Formula	System	Functional	Remark	Initial-state In 1s binding energy relative to the average for indium in the defect-free film [eV]	Defect-induced initial-state shift in the In 1s binding energy of the same atom [eV]
In-Zn-O in the amorphous phase (In:Zn at. ratio 5:1)	In atom (bonded to 5 O; 3.82 Å from the defect) at interstitial H (charge +1; as a hydroxyl; nearest metals In at 2.6 Å, In at 2.7 Å, In at 2.8 Å, In at 2.9 Å and In at 3.1 Å)	r²SCAN	not checked against measurements; a learned potential made the glass; without the cell's charged background, about 0.2 eV higher per unit of positive charge; with the core hole its sign may differ	-0.23	-0.01
amorphous In-Zn oxide (In:Zn = 2:1)	In atom (bonded to 6 O; 3.67 Å from the defect) at interstitial H (charge -1; as a hydroxyl; nearest metals Zn at 2.3 Å, Zn at 2.4 Å, Zn at 2.7 Å, In at 2.7 Å and In at 3.0 Å)	r²SCAN	not checked against measurements; a learned potential made the glass; it may ionize in a larger cell; metals trap two of the electrons, and in HSE06 such forms are almost never as stable as charge +1; without the cell's charged background, about 0.2 eV higher per unit of positive charge; with the core hole its sign may differ	0.04	0.03
InGaZnO4 quenched into the amorphous state at 3 K ps⁻¹	In atom (bonded to 5 O; 3.72 Å from the defect) at an O vacancy (charge 0; the missing O was bonded to 1 In, 1 Ga and 1 Zn; nearest metals Zn at 1.5 Å, In at 1.6 Å, Ga at 2.6 Å, Ga at 3.3 Å and In at 3.7 Å)	r²SCAN	not checked against measurements; a learned potential made the glass; with the core hole its sign may differ	-0.57	-0.05